Simulation summary

rev-vdW-DF2 run on pristine Ta(110), ordered monolayer of the carboxylic acid C7H6O2 (R-COOH → RCOO* + ½ H2, R = phenyl), coverage 3.72 molecules nm⁻², 2 per surface cell (remark: this kind of calculation missed its lab check; such changes were mostly too negative; a carboxylate has bent over, and binds through its carbon too) finished: ΔΦ = -1.29 eV
transition-state theory with Eckart tunneling on r2SCAN-D4//ωB97X-D3(BJ) run on gas-phase ligand exchange between TaHBr4 and SiH4 to form TaH2Br3 and SiH3Br (remark: not checked against measurements) finished: log10 of the high-pressure-limit rate constant (cm³ molecule⁻¹ s⁻¹) at 100 °C = -26.0, log10 of the high-pressure-limit rate constant (cm³ molecule⁻¹ s⁻¹) at 200 °C = -23.4, log10 of the high-pressure-limit rate constant (cm³ molecule⁻¹ s⁻¹) at 300 °C = -21.7, log10 of the high-pressure-limit rate constant (cm³ molecule⁻¹ s⁻¹) at 400 °C = -20.4
HSE06 on r2SCAN geometries run on amorphous oxide of In and Ga in the atomic ratio 1:2, Ga atom (bonded to 5 O; 2.81 Å from the defect) at an O vacancy holding two H (charge 0; as two H on metals; the missing O was bonded to 1 In and 2 Ga; nearest metals Ga at 2.0 Å, Ga at 2.2 Å, In at 2.3 Å, Ga at 2.8 Å and Ga at 3.5 Å) (remark: such values missed their lab check; a learned potential made the glass) finished: ⁷¹Ga QCC (C_Q) = 11.0 MHz
RPBE on rescaled rev-vdW-DF2 geometries run on stepped Ru(10-15) with one Ru atom at a depth of 0.8 Å replaced by Rh (remark: the same calculation in rev-vdW-DF2 missed its lab check on pure metals) finished: substitution energy of Rh for Ru relative to bulk Rh and bulk Ru = -0.22 eV, energy change on moving the impurity to this site from an equivalent site 3.9 Å below the surface = -0.21 eV
transition-state theory on r2SCAN+rVV10 run on amorphous phase of Si2N2O, reaction Si-O + H2S → Si-SH + H-O of one molecule with one Si-O bond, for one representative 1.64 Å Si–O bond, attacked Si coordinated by 1 O and 3 N, leaving O by 2 Si, Si–O–Si angle 133° (remark: not checked against measurements; a learned potential made the glass; other bonds change too; may be several orders of magnitude too high; the attacked bond doesn't fully break; no tunnelling or back reaction) finished: common logarithm of the rate per bond in s⁻¹ at sorption equilibrium with 1 bar of gas at 25 °C = -61.1
rev-vdW-DF2 run on SiH3 on C6H6-covered C54 TiSi2(111) (Si-terminated, initially 1.7 C6H6/nm²), cell cross-section 1.82 nm^2 (remark: this method missed its lab check on clean surfaces) finished: formation energy relative to SiH4(g) and H2(g) = -0.46 eV
RPBE on r2SCAN geometries run on AuAl2 in Fm-3m, vacancy-assisted Co migration, substitutional on the Al site, paired with V_Al (remark: not checked against measurements) finished: solute–vacancy binding energy (positive = attractive) = 0.59 eV
r2SCAN+rVV10//rev-vdW-DF2 run on I adatom on F-precovered, Si-terminated NbSi2(10-12) (16.3 F/nm²), cell cross-section 1.53 nm^2 (remark: the same calculation in rev-vdW-DF2 missed its lab check on clean surfaces; the surface itself rearranges; the layer rearranges into a higher form than its reference, and a lower one may exist; the layer has a lower arrangement that the search missed; may include a further rebuilding of the surface) finished: adsorption energy E_ads (negative = bound) = -1.46 eV, change in adsorption energy relative to the clean surface (positive = weaker binding) = 1.43 eV
r2SCAN-D4/SMD//B3LYP-D4 with 12 explicit outer waters run on the aqueous equilibrium [TeO(OH)2(H2O)2] + C4H6O6 ⇌ [Te(C4H4O6)(OH)2(H2O)2] + H2O, ligand, in any protonation state: L-tartrate (remark: not checked against measurements, and ωB97M-V/SMD's mean absolute error on binding constants is 2.5 log units) finished: log_10 K (25 °C) = 3.1
HSE06 run on HfO2 in Pca21, Ti-C pair (TiHf–CO), charge -1, spin 1/2, on the O site with 3 Hf at a mean 2.10 Å, about C1 symmetry, nucleus: C with 1 Ti at 1.89 Å and 2 Hf at 2.24 to 2.25 Å, part of the defect and with the most spin (remark: this charge is never the stable one; the electron may be partly the host's own) finished: isotropic ¹³C hyperfine coupling constant = 36.8 MHz, ¹³C anisotropic hyperfine parameter b (A∥ = a + 2b) = 52.4 MHz, Voronoi spin population of the atom = 0.676 electrons, Ns↑ − Ns↓ in the atom's PAW sphere = 0.016 electrons, atomic p spin population ρp (PAW sphere) = 0.314 electrons
r2SCAN run on amorphous oxide of In and Zn in the atomic ratio 1:3, Zn atom (bonded to 4 O; 2.81 Å from the defect) at an O vacancy (charge +2; the missing O was bonded to 4 Zn; nearest metals Zn at 2.2 Å, Zn at 2.4 Å, Zn at 2.5 Å, Zn at 2.8 Å and Zn at 3.5 Å) (remark: such values missed their lab check; a learned potential made the glass) finished: ⁶⁷Zn quadrupole coupling C_Q (eQV_zz/h) = 34.7 MHz, electric-field-gradient (EFG) asymmetry η = 0.53
DD-PBE0 on HSE06 geometries run on wurtzite GaN, Li-Fe pair (LiGa–FeGa), charge -1, spin 3, about Cs symmetry, nucleus: Ga with 4 N at 1.93 to 1.95 Å, 3.19 Å from the atom with the most spin, mean of 2 alike (remark: a state with opposed spins is lower; not HSE06's ground state; the isotropic part lacks core polarization) finished: A_iso(⁶⁹Ga) = -9.79 MHz, ⁶⁹Ga anisotropic hyperfine parameter b (A∥ = a + 2b) = 0.66 MHz
RPBE//rev-vdW-DF2 run on reaction of 5 Ti(N(CH3)2)4 with 6 Si2Cl6, both gaseous, to give solid Ti5Si3 plus 9 SiCl4, 20 CH3NCH2 and 10 H2 in the gas phase (remark: this method missed its lab check, putting depositions too far uphill) finished: ΔE_rxn (electronic) = 21.01 eV, thermodynamic driving force as ΔG of reaction at 200 °C, each gas at 1 bar = -0.87 eV, thermodynamic driving force as ΔG of reaction at 300 °C, each gas at 1 bar = -4.68 eV, thermodynamic driving force as ΔG of reaction at 400 °C, each gas at 1 bar = -8.50 eV
CCSD(T)//ωB97X-D3(BJ) run on gas-phase dissociative electron attachment e⁻ + AlMe2(NHtBu) → AlMe(NHtBu) + CH3⁻ (remark: not checked against measurements) finished: 0 K thermochemical limit for the reaction = 3.50 eV
rev-vdW-DF2 run on Ru(Me-amd)2(CO)2 adsorbed on Al-terminated RuAl(100) precovered with 22.3 Ru per nm², 1.61 nm² cell, Me-amd: N,N'-dimethylacetamidinate (remark: an adsorbed state may be short-lived; the search may have missed a lower arrangement of the layer) finished: q_Bader(ads) = -1.25 e, work-function difference between the surface with and without the adsorbate = -0.95 eV, highest harmonic vibrational frequency of the adsorbate = 3087 cm⁻¹
optB88-vdW//rev-vdW-DF2 run on reaction SiCl* + H* → HCl* + Si* on Si-terminated tetragonal MoSi2(112) precovered with 14.5 O per nm², cell cross-section 1.24 nm^2 (remark: the same calculation in rev-vdW-DF2 missed its lab check on clean surfaces' barriers; the surface itself rearranges; the layer rearranges into a higher form than its reference, and a lower one may exist; the layer has a lower arrangement that the search missed; the barrier may be too high, as the path starts above the reactants' lowest state; may include a further rebuilding of the surface) finished: reverse activation barrier from the separately adsorbed products = 2.07 eV
r2SCAN+rVV10 run on Pca2₁ ZrO2 with Mg on 3.12% and Nb on 6.25% of the cation sites, cell relaxed to zero stress, single Zr29Nb2MgO64 SQS, all units switched together through Pbcm, oxygen penetrating the cation planes finished: VTS per cation = 32.83 Å3, calculated Eg (at the transition state) = 3.66 eV
DD-PBE0 run on water molecule added to amorphous indium–gallium oxide (In:Ga = 2:1), either intact or as two hydroxyl groups, at a site beside a void where it rests at charge 0 as two hydroxyls, with O bonded to Ga at 2.05 Å, In at 2.15 Å, In at 2.35 Å, and O bonded to Ga at 2.10 Å, In at 2.13 Å, In at 2.23 Å (remark: a learned potential made the glass; not checked against measurements, and a related check on crystals missed; one site in one model) finished: energy difference ΔE (two hydroxyls minus intact molecule) = -0.96 eV
r2SCAN run on WC in P-6m2, Cr atom occupying a W lattice site (CrW), chemical potentials bounded by the elemental phases or spontaneous vacancy formation, competing compounds not considered (remark: not checked against measurements) finished: solution energy of Cr under W-rich conditions, relative to bulk Cr = 1.04 eV, solution energy of Cr under C-rich conditions, relative to bulk Cr = 0.58 eV
HSE06 on r2SCAN geometries run on amorphous oxide of In and Zn in the atomic ratio 1:5, Zn atom (bonded to 4 O; 2.36 Å from the defect) at an O vacancy holding two H (charge +2; as one H on metal and a hydroxyl; the missing O was bonded to 2 In and 2 Zn; nearest metals Zn at 1.9 Å, Zn at 1.9 Å, In at 2.6 Å, In at 2.9 Å and Zn at 3.3 Å) (remark: such values missed their lab check; a learned potential made the glass; the sign means little, as η is near 1) finished: ⁶⁷Zn quadrupole coupling C_Q (eQV_zz/h) = 13.5 MHz
RPBE//rev-vdW-DF2 run on HCl on the Ni/Si-terminated (111) surface of NiSi at an initial H coverage of 2.6 atoms nm⁻², cell cross-section 1.16 nm^2 (remark: the same calculation in rev-vdW-DF2 missed its lab check on clean surfaces) finished: adsorption energy E_ads (negative = bound) = 0.04 eV, change in adsorption energy relative to the clean surface (positive = weaker binding) = 0.00 eV
rev-vdW-DF2 run on clean (10-10) facet of AlN, ordered monolayer of the phosphonic acid C11H25O3P (R-PO(OH)2 → RPO3H* + H*, R = undecyl, H* on a surface anion), coverage 3.24 molecules nm⁻², 1 per surface cell (remark: this kind of calculation missed its lab check; such tilts were far too large; protons moved, so the layer isn't quite the equation's product) finished: tail tilt angle θ from the surface normal = 55 deg
r2SCAN run on interstitial H near Si3N4-covered polar faces of GaN, 2.3 Å from interface 1 on the GaN side, Ga-polar GaN(0001)/Si3N4, bound to 1 N in the +1 charge state and 2 Ga in the -1 state (remark: one site in one model; shallow levels aren't counted) finished: preferred charge state in the p-type limit (Fermi level at the GaN VBM) = 1 e, stable charge state at the CBM of GaN = -1 e
rev-vdW-DF2 run on reaction Al(N(CH3)2)3* + Ni(tmeda)Cl2* → Al(N(CH3)2)3Cl* + Ni(tmeda)Cl* on Al-terminated NiAl(100), tmeda: tetramethylethylenediamine (remark: this method missed its lab check; a much lower path may exist) finished: energy barrier measured from the isolated adsorbed reactants = 2.23 eV